LaPdGa₂Al₄ in #123, Au incorporated on the Pd sublattice, substitution level 1/4
functional: HSE06 hybrid DFT
DOS within ~0.4 eV of EF: 0.171 states/eV per atom

ErSeO₃Cl in #62
functional: TASK
net magnetic moment μ: 0.50 Bohr magnetons per atom

CaYRh4Ge4 in Cmmm, Ir substituting for Rh, 1 in 12
functional: vdW-DF
DOS within ~0.4 eV of EF: 0.455 states/eV per atom

Sr₃Mg₂Al₄ in #12, (0 1 0) face, 4.8-Å-thick slab
functional: optB88-vdW
remark: doubtful: it includes the strain energy of another functional's geometry
surface formation energy: 0.65 J m⁻²